Simulation summary

crystal; case; theory; remark; I_IR per cell (E ⊥ surface) [km/mol]
α-cristobalite SiO₂(101) surface with 4.9 single silanol groups per nm²; "band of the bend of OH bonded to Mg and Si (the higher in wavenumber of 2 such; one mode per cell) at the reacting site after the step Mg-O-H* + HfCl4 → Mg-O-HfCl3* + HCl (earlier: MgCp2 binds at O-H and loses Cp as CpH, then H2O replaces the grafted group's Cp with OH, releasing CpH), 1.6 nm² supercell"; r2SCAN+rVV10; "not checked against measurements; the product may have lower forms"; 2.9